* orthorhombic H2PTl [Cmcm, no. 63], no spin: DFT-r2SCAN ρ_calc 5.06 g/cm^3, energy of cohesion 2.45 eV per atom
* chalcopyrite CdP2Sn [I-42d, no. 122]: r²SCAN+rVV10 ρ_calc 4.82 g/cm^3, energy above the convex hull of competing phases -31 meV per atom, energy of cohesion 3.14 eV per atom; vs expt.: density = 4.85 g/cm³ (chalcopyrite, 298 K, X-ray)
* rhombohedral In3Sc5 [R-3m, no. 166]: DFT-r2SCAN ρ_calc 5.11 g/cm^3, energy above the convex hull of competing phases 80 meV per atom, energy of cohesion 3.83 eV per atom, N(EF) 0.73 per eV per atom
* monoclinic CeN3Th [P2_1/c, no. 14]: DFT-PBEsol ρ_calc 9.18 g/cm^3
* cubic BrCaI [F-43m, no. 216]: r²SCAN+rVV10 ρ_calc 3.60 g/cm^3, energy above the convex hull of competing phases 8 meV per atom, energy of cohesion 3.78 eV per atom
* monoclinic CrLiP2Se6 [C2, no. 5]: r²SCAN+rVV10 ρ_calc 4.34 g/cm^3, energy above the convex hull of competing phases -52 meV per atom, energy of cohesion 3.44 eV per atom
* tetragonal Al5Ga4Yb3 [P4/mmm, no. 123]: DFT-r2SCAN ρ_calc 7.02 g/cm^3, energy of cohesion 3.38 eV per atom, N(EF) 0.397 per eV per atom
* hexagonal Co6MgP4 [P-6m2, no. 187]: DFT-PBE ρ_calc 6.65 g/cm^3, energy of cohesion 4.78 eV per atom, N(EF) 0.67 per eV per atom
* orthorhombic BRuTa [Pmma, no. 51]: DFT-PBE ρ_calc 13.21 g/cm^3, energy above the convex hull of competing phases 14 meV per atom, energy of cohesion 7.66 eV per atom, N(EF) 0.56 per eV per atom
* tetragonal HgPdS2 [I4_1/a, no. 88]: r²SCAN+rVV10 ρ_calc 7.72 g/cm^3, energy above the convex hull of competing phases 30 meV per atom, energy of cohesion 3.16 eV per atom
* orthorhombic BaK2Se4Sn [Fddd, no. 70]: DFT-PBE ρ_calc 3.82 g/cm^3, energy above the convex hull of competing phases 20 meV per atom, energy of cohesion 3.33 eV per atom; vs expt.: BaK2Se4Sn (trigonal): density = 4.142 g/cm³ (single crystal, 153 K, calculated from X-ray cell)
* rhombohedral Al2CsO4Tl [R3, no. 146]: DFT-r2SCAN ρ_calc 5.92 g/cm^3, energy above the convex hull of competing phases 21 meV per atom, energy of cohesion 5.19 eV per atom